Computed values

Formula & Symmetry & Case & Functional & DOS within ~0.2 eV of E$_F$ [states/eV per atom] \\
\hline
ZrMo$_2$SiC$_4$ & P3m1 & under biaxial strain of +1% in the (10$\bar{1}$0) plane, other dimensions fixed & TPSS & 0.347 \\